Formula; Space group; System; Method; Remark; Result
K2Ga3; I4/mmm; wavelength: 589; HSE06 with independent particles, at long wavelengths; -; "n(0) (HSE06, IPA) 3.822; static birefringence Δn (HSE06, IPA) 0.311"
Mg2SeS; P-4m2; -; r2SCAN, from the elastic constants; -; "v_L (polycrystal) 5.44 km/s; polycrystalline transverse sound velocity 2.67 km/s; Debye temperature θ_D calculated from elastic constants 303 K"
PtMnAsO6; P-31c; -; DFT-r2SCAN; -; "density ρ 7.61 g/cm^3; energy relative to competing phases 54 meV per atom; E_coh 4.46 eV per atom"
A-site-ordered perovskite Ti4Cu3CaO12; -; (100) facet; DFT-r2SCAN; -; E_surf 1.12 J m⁻²
MoVFeO7; P-1; -; r2SCAN+U; -; "density ρ 3.63 g/cm^3; energy relative to competing phases 7 meV per atom"
ZnSnF4; P-1; -; DFT-HSE06; -; formation enthalpy -2.36 eV per atom
NbTi2Ge2; P4/mbm; -; r2SCAN, for the best-conducting or the mean polarisation; above a zero of ε1 at 0.82 eV that is too damped to count; lowest plasmon energy (best-conducting or mean polarization) 19.18 eV
Ti6ON2; P42/mnm; (111) facet; DFT-r2SCAN; -; E_surf 2.47 J m⁻²
rhombohedral Al4C3; -; -; DD-RSH-CAM; -; calculated energy by which the lowest direct gap exceeds the band gap with the DD-RSH-CAM functional 0.74 eV
AgZnInTe3; Cm; temperature: 300, mass of: Te, mass: 79.0; Boltzmann equation in r2SCAN, with Te's mass set to 79; -; "wave-like tunneling fraction of the lattice thermal conductivity at 300 K from the Boltzmann transport equation in r2SCAN with the mass of one element altered 2.85 %; four-phonon scattering fraction for heat-carrying modes at 300 K from the Boltzmann transport equation with r2SCAN and an altered atomic mass for one element 26.4 %; phonon mean free path at 50% cumulative lattice thermal conductivity at 300 K (BTE, r2SCAN, one element's mass changed) 129.0 nm; r2SCAN phonon thermal conductivity in the a direction at 300 K from Boltzmann transport theory with one element's mass artificially altered 2.54 W/mK; κ_l,b (300 K, BTE, r2SCAN, mass substitution on one element) 2.97 W/mK; c-axis lattice thermal conductivity at 300 K from the Boltzmann transport equation in r2SCAN with the atomic mass of one element altered 2.33 W/mK"
SnNi2Mg2; Immm; -; DFT-r2SCAN; -; "density ρ 5.73 g/cm^3; energy relative to competing phases 53 meV per atom; E_coh 3.37 eV per atom; total density of states (TDOS) at E_F 0.42 per eV per atom"
Co2ThGe2; I4/mmm; (103) facet; DFT-r2SCAN; -; E_surf 1.34 J m⁻²
KLi3TiO4; P-1; -; r2SCAN, at 300 K with vibrations; -; phonon-corrected volume V at 300 K from the r2SCAN meta-GGA 12.01 Å³/atom
InPt2Y; P63/mmc; (11-20) facet; DFT-r2SCAN; -; vacuum work function 3.97 eV
HgMg2Se3; Cc; -; r2SCAN+rVV10; -; "r2SCAN BTE mean free path Λ_50 at 50% thermal conductivity accumulation at 300 K 37.5 nm; κ_L (avg., isotopically pure, 300 K, r2SCAN-BTE) 1.28 W/mK; four-phonon scattering rate of heat-carrying phonons normalized to their total rate at 300 K (Boltzmann equation, r2SCAN functional) 26.7 %"
Ga3ZnY4; Imm2; -; DFT-r2SCAN; -; "maximum on-site magnetic moment 0.12 μ_B; saturation magnetization 0.06 T; absolute spin polarisation at the Fermi level 34 %; magnetic energy difference ΔE = E_other − E_FM (lowest-energy other order) 14 meV per magnetic atom"